Calculated properties

Formula; Symmetry; System; Theory; Remark; Surface formation energy [J m⁻²]
Si2CGe; P3m1, #156; (11-20) slab, 6.9 Å slab; PBE; doubtful: it includes the strain energy of another functional's geometry; 0.17
ReSTe; F-43m, #216; (001) slab, 5.1 Å slab; r2SCAN; doubtful: it includes the strain energy of another functional's geometry; 0.59